## amorphous In-Zn oxide (In:Zn = 1:3), O atom (bonded to 1 In and 3 Zn; 3.64 Å from the defect) at an O vacancy (charge +2; the missing O was bonded to 1 In and 3 Zn; nearest metals Zn at 2.1 Å, Zn at 2.1 Å, In at 2.5 Å, Zn at 2.8 Å and In at 3.3 Å)
r2SCAN results
remark: such values missed their lab check; a learned potential made the glass
C_Q(¹⁷O): -2.70 MHz
quadrupolar asymmetry parameter η_Q: 0.61

## F/a-HfO2 at 6.7 F atoms nm⁻², surface F atom (bonded to 2 Hf, and to Hf of the adsorbate; 2.0 Å below the adsorbate-free surface's top heavy atom) beside intact adsorbed Hf(NMe2)4, surface coverage 0.84 nm⁻²
r2SCAN ΔSCF on r2SCAN+rVV10 geometries results
remark: its lab check passed, but had no case like this; one small patch, and a learned potential made the glass; the surface is metastable, as it has a lower form
F 1s core-level binding energy (CLBE, from the surface's pre-adsorption vacuum level, aligned to one measured peak): 691.22 eV

## restructured model of amorphous Si3N4 containing NH2 and NH, one impact of a neutral 5 eV Cl atom, normal incidence (θ = 0°), target point 0.1 Å from the highest Si atom, passing 0.60 Å from H 0.7 Å above the top and 0.66 Å from N at top level, slab held at 0 K, depth below the uppermost host atom (negative values above it)
r2SCAN molecular dynamics results
remark: the total energy wasn't well conserved; one trajectory, not a mean; a learned potential made the glass
slab kinetic energy at 99.2 fs: 1.70 eV
slab kinetic energy at 115.4 fs: 1.98 eV
slab kinetic energy at 156.1 fs: 3.61 eV
slab kinetic energy at 196.1 fs: 2.70 eV
slab kinetic energy at 236.7 fs: 2.87 eV
slab kinetic energy at 277.3 fs: 2.11 eV

## Na on Zr's site in amorphous Ni50Zr50, mean over sites
r2SCAN results
remark: not checked against measurements; a learned potential made the glass; only 1 site gave a value; sites were chosen for an easy hop of the host's atom
binding energy to a neighboring Zr vacancy (positive = attractive): 0.14 eV
activation barrier for a jump into an adjacent vacant Zr site: 0.08 eV

## decomposition of surface-bound CH2 to surface-bound CH and H on Si-terminated IrSi(011) (b < a < c) bearing an Si precoverage of 7.6 per nm², surface cell area 1.57 nm²
r2SCAN+rVV10//rev-vdW-DF2 results
remark: the same calculation in rev-vdW-DF2 missed its lab check on clean surfaces' barriers
activation energy from the adsorbed reactant: 1.36 eV
reverse E_a relative to isolated adsorbed products: 1.96 eV
E_TS(covered) − E_TS(clean), both relative to the gas phase: -0.83 eV

## surface reaction Mo(CH3)Cl4(ads) + H(ads) → MoCl4(ads) + CH4(ads) on Mo(111)
harmonic transition-state theory on r2SCAN+rVV10//rev-vdW-DF2 results
remark: the same calculation in rev-vdW-DF2 missed its lab check on barriers; the path may rise further; only an estimate, as no saddle converged; further bonds break past the saddle
common logarithm of the rate constant of the back reaction in s⁻¹ per site, at 300 °C and unit coverages: 13.1

## clean TiN(100) surface, C atom (in C2H6N; bonded to 3 H and N; one of 2 alike) of the adsorbed product of the step ZrCp(NMe2)3 → Zr(C5H5)(NMe2)2* + NMe2*, surface coverage 0.86 nm⁻²
PBEsol ΔSCF on r2SCAN+rVV10 geometries results
remark: its lab check passed, but had no case like this; the program warned about the relaxation's electronic state; the product may have lower forms; the hole is probably overscreened in this small cell
C 1s binding energy (referenced to the Fermi level, calibrated to one measured line): 286.03 eV

## the aqueous equilibrium [Sn(C2H6O7P2)(OH)(H2O)]⁻ ⇌ [Sn(C2H4O7P2)(H2O)2]²⁻ + H⁺, ligand, in any protonation state: 1-hydroxyethane-1,1-diphosphonate
PBE0-D3(BJ)/SMD//B3LYP-D4 with 12 explicit outer waters results
remark: the same calculation in ωB97M-V/SMD missed its lab check; the method's mean absolute error on like measurements is 2.2 log units
acid dissociation constant (pKa) at 25 °C: -1.4

## reaction Al(EtCp)(CH3)2* → Al(CH3)2* + (EtCp)* on Al/Ru-terminated RuAl(110)
optB88-vdW//rev-vdW-DF2 results
remark: the same calculation in rev-vdW-DF2 missed its lab check; an adsorbate's ring lies on the surface, and has nearly left its metal; further bonds break past the saddle
activation energy from the adsorbed reactant: 0.11 eV

## the reaction SiH3CH3* → CH3* + SiH3* on Si-terminated HfSi(210) (axes b < c < a)
harmonic transition-state theory on optB88-vdW//rev-vdW-DF2 results
remark: the same calculation in rev-vdW-DF2 missed its lab check on barriers
base-10 logarithm of the forward reaction rate constant in s⁻¹ at 200 °C: 0.3
base-10 logarithm of the forward reaction rate constant in s⁻¹ at 300 °C: 2.4
base-10 logarithm of the forward reaction rate constant in s⁻¹ at 400 °C: 3.9
common logarithm of the rate constant of the back reaction in s⁻¹ per site, at 300 °C and unit coverages: 7.9
log10 γ at 300 °C, γ = reaction probability per gas-surface collision: -4.0

## zinc-blende GaAs (F-43m), Si on Ga's site next to a vacancy of Ga, charge -1, spin 1/2, about C1 symmetry, nucleus: As with 3 Ga at 2.42 to 2.46 Å, 3.6 Å from the atom with the most spin
PBEsol on HSE06 geometries results
remark: the isotropic part lacks core polarization; in a test radical the isotropic part was over 25% off the all-electron value
⁷⁵As isotropic hfcc: 172 MHz
axial hyperfine interaction parameter b for ⁷⁵As (where A∥ = a + 2b): 30.6 MHz

## Ru2Al3 (I4/mmm), bismuth diffusion by exchange with a vacancy, at an Al lattice site with a paired Al vacancy, rich limits bounded by the pure elements or by spontaneously forming vacancies, no competing compounds included
PBEsol on r2SCAN geometries results
remark: the same calculation in r2SCAN missed its lab check; an upper bound; diffusion in real samples may be far faster
E_a for diffusion, equilibrium c_v, Ru-rich: 2.98 eV
E_a for diffusion, equilibrium c_v, Al-rich: 4.10 eV

## α-cristobalite SiO2(101) at a single-silanol coverage of 4.9 groups/nm², etch step (*NH)Si(CH3)3 + HCl(g) → *NH2 + SiCl(CH3)3(g) (HCl breaking the last Si-N back bond), 1.63 nm² surface cell
r2SCAN+rVV10 results
remark: this method missed its lab check on barriers; a higher saddle may lie on the way; the saddle covers only a later part of the step; the saddle covers only part of the step
reverse barrier from the adsorbed products: 0.94 eV

## reaction Co(acac)3* → Co(CH3C(O)CHC(CH2)O)(acac)2* + H* on Si-terminated CoSi2(111) precovered with 5.4 Cl per nm², 1.49 nm² cell, acac: acetylacetonate
RPBE//rev-vdW-DF2 results
remark: any barrier to entering the layer is left out
transition-state level on the energy profile, with the gas-phase reactant as zero: 3.09 eV

## Cl-doped ZnSe (F-43m, 6.25% of Se sites substituted, 1.4×10²¹ cm⁻³), neutral dopants in a periodic supercell, undoped r2SCAN lattice parameters, without SOC
r2SCAN results
remark: not checked against measurements; the sampled k-points may miss some valleys
E_F − E_C: 1.338 eV

## precursor complex for the gas-phase MoBr4 + SiF2 → Mo(SiBrF2)Br3 insertion, multiplicity = 3
PBE0-D3(BJ)//ωB97X-D3(BJ) results
remark: not checked against measurements
H − H(separated reactants) at 298 K: -23.3 kJ mol⁻¹

## amorphous GaZnO_x (Ga/Zn = 2/1), O atom (neighbours Ga at 1.84 Å (which has 4 O), Ga at 1.84 Å (4 O), Zn at 2.05 Å (4 O); 2.13 Å from the defect) at an O vacancy (charge +2; the missing O was bonded to 1 Ga and 2 Zn; nearest metals Ga at 1.9 Å, Zn at 2.9 Å, Ga at 2.9 Å, Zn at 3.0 Å and Zn at 3.1 Å), 1 eV broadening applied, energy calibrant: measured ZnO peak
r2SCAN with a full core hole results
remark: not checked against measurements; a learned potential made the glass
maximum cross-section σ_max of the 1st of 4 O K-edge absorption peaks: 1.11 Mb
O K-edge XANES peak height (absolute cross section, 2nd of 4 peaks): 1.06 Mb
maximum cross-section of the 3rd of 4 peaks in the O K-edge absorption spectrum: 0.61 Mb
peak absorption cross section σ_peak at the oxygen K edge (4th peak out of 4): 0.39 Mb

## HfO2 in the monoclinic P21/c structure, Mg content 3.12% of cation sites, oxygen-vacancy content 1.56% compensating and 3.12% uncompensated, per oxygen site, zero stress, one Hf31MgO61 special quasirandom structure (SQS)
PBEsol results
remark: not checked against measurements
⟨ε^S⟩, static relative permittivity: 18.3
mean high-frequency relative permittivity: 5.31
lowest principal low-frequency permittivity at constant strain, electronic plus ionic: 15.2
intermediate principal static dielectric constant (strain-clamped): 18.9
largest eigenvalue of the static dielectric tensor at fixed strain: 20.7

## amorphous Al2O3 with 7.2 F per nm², C atom (bonded to 3 H and N; one of 4 alike) of intact adsorbed SiMe2(NMe2)2, coverage 0.90 per nm²
PBEsol ΔSCF on r2SCAN+rVV10 geometries results
remark: its lab check passed, but had no case like this; one small patch, and a learned potential made the glass; the surface is metastable, as it has a lower form
C 1s core-level binding energy (CLBE, from the surface's pre-adsorption vacuum level, aligned to one measured peak): 292.46 eV

## CoAl (Pm-3m), in shear on (110) along [001], other stresses relaxed
RPBE results
true shear stress τ at γ = 21%: 19.4 GPa
true shear stress τ at γ = 24.5%: 20.1 GPa
true shear stress τ at γ = 28%: 20.2 GPa
true shear stress τ at γ = 31.5%: 19.7 GPa

## wurtzite gallium nitride (P6_3mc), substitutional oxygen on the nitrogen site paired with a vacant nitrogen site, charge +1, spin 1/2, about Cs symmetry, nucleus: N with 4 Ga at 1.94 Å, 4.83 Å from the atom with the most spin, mean of 2 alike
HSE06 results
p-orbital spin population in the atom's PAW sphere: 0.025 electrons

## cubic scandium oxide, vacant scandium site, Sc site with O coordination number 6 and average bond distance 2.12 Å, supercell moment 0 μB for charge +1, 1 μB for charge 0
DD-r2SCAN results
remark: the spin is unsure; may be a broken-symmetry spin state; such values missed their lab check
vertical PL energy, conduction band electron captured by the defect at q = +1: 3.85 eV
E_abs for electron photoemission to the conduction band from q = 0 (vertical): 6.37 eV
vertical emission energy for radiative hole capture at charge state 0: 0.34 eV
Franck-Condon photoionization energy for hole release from charge +1: 2.86 eV

## In2SSe bilayer of GaSe-type layers in AbbA BaaB stacking, the lower layer Se-In-In-S and the upper S-In-In-Se from the bottom, registry given bottom first, anions in caps
LDA results
remark: not checked against measurements
valence band maximum with respect to the top-surface vacuum level: -5.966 eV
E_CBM − E_vac (top side): -4.659 eV

## bixbyite indium oxide (Ia-3), fluorine at an interstitial site, charge 0, C1 symmetry, local vibrational mode: the 2nd highest of 2, in a phonon gap
r2SCAN results
remark: its lab check passed, but had no case like this
harmonic vibrational wavenumber: 276 1/cm